Simulation summary

MoI2 on N-precovered Mo(110) (10.7 N/nm²), in-plane cell area 1.12 nm²; rev-vdW-DF2 (remark: the surface itself rearranges; the layer has a lower arrangement that the search missed); shortest bond from adsorbate Mo to surface Mo 2.64 Å; shortest bond from adsorbate I to surface Mo 2.85 Å; longest Mo-I bond length within the adsorbate 3.08 Å